DFT results

We ran optB88-vdW on ordered Hf0.5Ti0.5Se2 (#10) (+1% biaxial strain in the (100) plane) and found that its density of electronic states g(E) within roughly 0.2 eV on either side of the Fermi level is 0.150 states/eV per atom, its strain energy per atom is 1.844 meV atom⁻¹ and its average in-plane stress (tensile positive) is 1.252 GPa.
We ran HSE on NbHfSi (#46) (on the lattice of HfWSi) and found that its density of electronic states g(E) within roughly 0.2 eV on either side of the Fermi level is 0.464 states/eV per atom.
We ran rev-vdW-DF2 on PtSeTe (#12) (remark: doubtful: it includes the strain energy of another functional's geometry) and found that its E_f is -0.34 eV atom⁻¹.
We ran GGA-PBEsol on ScBN2 (#10) and found that its density of electronic states g(E) within roughly 0.4 eV on either side of the Fermi level is 0.119 states/eV per atom.
When BiSb3Se6 (Pm) is calculated with PET-OMAD-S+D3(BJ) (machine-learned potential), the volume per atom is 25.3 Å^3/atom.
We ran r²SCAN on GaCs4I5 (#79) and found that its largest normal-mode wavenumber at the simulation cell's Brillouin-zone center is 111.7 cm^-1.
When SnPb4STe4 (#166) is calculated with GGA-PBEsol, the density is 7.916 g cm⁻³, the average nearest-neighbour interatomic distance is 3.121 Å, the a is 4.456 Å, the c is 54.54 Å and the average Sn-site bond length (6 nearest neighbors) is 3.139 Å.
We ran GGA-PBEsol on MgGe2O5 (#63) and found that its modulus of rigidity (Hill average) is 77.55 GPa, its E_VRH is 202.3 GPa, its Poisson's ratio ν_H in the Hill approximation is 0.304, its aggregate compressional wave velocity V_P is 7.552 km s⁻¹ and its v_t (polycrystal) is 4.004 km s⁻¹.
We ran GGA-PBEsol on BaB2PbO6 (#148) (+3% biaxial strain in the (10-10) plane) and found that its static relative permittivity is 13.8.
When Cs2AuCl (Cmcm) (+1.2% biaxial strain in the (001) plane) is calculated with DD-r2SCANH, the theoretical minimum vertical band gap is 1.777 eV.
We ran r²SCAN on GdGaO3 (R3c) and found that its volume per atom is 11.2 Å^3/atom.
We ran PET-OMAD-S (machine-learned potential) on Ga2SbTe4 (I4/m) and found that its E_f is -0.14 eV atom⁻¹.
We ran HSE on AlBAs2 (#115) (+1.5% biaxial strain in the (001) plane) and found that its theoretical band-gap energy is 1.17 eV.
We ran GGA-PBEsol on iron monosilicide (#191) and found that its lowest zone-center optical phonon frequency (negative if imaginary) is 175.8 cm^-1.
When GaPtMgCaO6 (#146) is calculated with r2SCAN+D3(BJ)-ATM, the density of electronic states g(E) within roughly 0.4 eV on either side of the Fermi level is 0.461 states/eV per atom and the Mg2PtGaO6–Ca2PtGaO6 mixing energy (R3 endmembers as reference) is 46.71 meV atom⁻¹.
When CuScMg (#63) is calculated with mBEEF (remark: doubtful: it includes the strain energy of another functional's geometry), the E_f is -0.20 eV atom⁻¹.